Calculated properties

Zr₂Mg₂S₅ in P3̄m1
functional: DFT (r2SCAN)
magnetization M: 0.00 μB/atom

RuLiP in P4/nmm
functional: DFT (r2SCAN)
magnetization M: 0.00 μB/atom

half-Heusler BiPtLa in F4̄3m
functional: DFT (r2SCAN)
magnetization M: 0.00 μB/atom

AlNaBr₄ in Cmcm
functional: r2SCAN+rVV10
magnetization M: 0.00 μB/atom

AgCO₂ in C2/m
functional: r2SCAN+D4
magnetization M: 0.00 μB/atom

CsAsH₂ in P4/mbm
functional: r2SCAN+rVV10
magnetization M: 0.00 μB/atom

InRhTb in P6̄2m
functional: DFT (r2SCAN)
remark: 4f moments left out
magnetization M: 0.00 μB/atom

In₂Ba₃P₄ in C2/c
functional: r2SCAN+rVV10
magnetization M: 0.00 μB/atom

Pb₃La₄ in I4̄3d
functional: r2SCAN+rVV10
magnetization M: 0.00 μB/atom

LaNiPO in P4/nmm
functional: DFT (r2SCAN)
magnetization M: 0.00 μB/atom

HfS₂ in Pa3̄
functional: r2SCAN+rVV10
magnetization M: 0.00 μB/atom

CeNa₂Se₃ in Cmmm
functional: r2SCAN+rVV10
magnetization M: 0.00 μB/atom

Th₂BaSe₄S₂ in Immm
functional: r2SCAN+rVV10
magnetization M: 0.00 μB/atom

NaBCl₄ in I4̄2m
functional: DFT (r2SCAN)
magnetization M: 0.00 μB/atom

PtMgSi in F4̄3m
functional: DFT (PBEsol)
magnetization M: 0.00 μB/atom

LiAl2 in I4/mmm
functional: DFT (PBE)
magnetization M: 0.00 μB/atom